{"compound": "KRb3Al4As4O2", "space_group": "P1, no. 1", "method": "CAM-B3LYP", "remark": "doubtful: it includes the strain energy of another functional's geometry", "mixing enthalpy with respect to C2/m Rb2Al2As2O and C2/m K2Al2As2O [meV/atom]": 1.737}
{"compound": "K3RbAl4As4O2", "space_group": "P1", "method": "PBEsol+D3(BJ)", "remark": "doubtful: it includes the strain energy of another functional's geometry", "mixing enthalpy with respect to C2/m Rb2Al2As2O and C2/m K2Al2As2O [meV/atom]": 2.940}